{"compound": "Hf3Rh4In intermetallic", "space_group": "R-3m, rhombohedral", "system": "neutral Hf_Rh (8-fold site), supercell size: 32 atoms", "method": "TM", "density of states within about 0.4 eV of the Fermi level [states/eV per atom]": 0.732}
{"compound": "AgCuNiSn intermetallic", "space_group": "Ama2, orthorhombic", "system": "(010) surface, thickness t = 13.4 Å", "method": "SevenNet-l3i5 (machine-learned potential)", "surface energy [J/m²]": 0.71}
{"compound": "rubidium tetrabromoaurate(III)", "space_group": "P2_1/c, monoclinic", "system": "(001) surface, thickness t = 8.7 Å", "method": "DFT-r2SCAN", "calculated band gap [eV]": 1.70}
{"compound": "K2CdCl2Br2", "space_group": "I4/mmm, tetragonal", "method": "MS1", "volume [Å³ per atom]": 32.8}
{"compound": "In3AlN3P(010)", "space_group": "Cm, monoclinic", "system": "thickness t = 10.7 Å", "method": "DFT (LDA)", "remark": "doubtful: it includes the strain energy of another functional's geometry", "surface energy [J/m²]": 1.32}
{"compound": "MgCu2O3", "space_group": "Pmmn", "system": "(010) surface, 14.0 Å film", "method": "DFT-PBEsol", "surface energy [J/m²]": 1.42}
{"compound": "CsRb4Br5", "space_group": "I4/mmm", "method": "PET-OMat-S (machine-learned potential)", "bulk modulus [GPa]": 12}
{"compound": "rock-salt scandium monosulphide", "space_group": "Fm-3m, cubic", "system": "As_Sc, 1 in every 16 substituted", "method": "DFT-r2SCAN", "substitution energy [eV]": 6.64}
{"compound": "L12 Pt3Ag", "space_group": "Pm-3m, cubic", "method": "DFT-r2SCAN", "density of states within about 0.4 eV of the Fermi level [states/eV per atom]": 0.816}
{"compound": "SnGeSSe", "space_group": "P21/m", "method": "SCAN", "remark": "doubtful: it includes the strain energy of another functional's geometry", "formation energy [eV per atom]": -0.32}
{"compound": "ruthenium iridium oxide (Ru2IrO6)", "system": "(0001) film, thickness ≈ 8 Å, indexed as {111} in the underlying cubic cell, S substituted for the outermost O", "method": "DFT-r2SCAN", "work function [eV]": 5.20}
{"compound": "sodium palladium oxide (Na2Pd3O4)", "space_group": "Immm, orthorhombic", "system": "neutral Vac_O, relative to the pure elements, supercell of 36 atoms", "method": "OFR2", "remark": "doubtful: it includes the strain energy of another functional's geometry", "formation energy [eV]": 3.06}
{"compound": "Mg7Sn intermetallic", "space_group": "I4/mmm, tetragonal", "system": "In_Sn, 1 in every 9 substituted", "method": "DFT-HSE06", "density of states within about 0.4 eV of the Fermi level [states/eV per atom]": 0.345}
{"compound": "NaLi2MoO3F3", "space_group": "R3, rhombohedral", "method": "DFT-PBEsol", "volume [Å³ per atom]": 11.2}
{"compound": "magnesium tin antimonide (MgSn2Sb2)", "space_group": "Cmc2_1, orthorhombic", "system": "(110) surface, thickness t = 9.1 Å", "method": "DFT (LDA)", "remark": "doubtful: it includes the strain energy of another functional's geometry", "surface energy [J/m²]": 0.61}
{"compound": "gamma-indium(II) selenide", "space_group": "R3m, rhombohedral", "method": "PBEsol+D3(BJ)", "remark": "doubtful: it includes the strain energy of another functional's geometry", "formation energy [eV per atom]": -0.42, "experiment": "formation enthalpy -118 kJ/mol (rhombohedral, 298 K)"}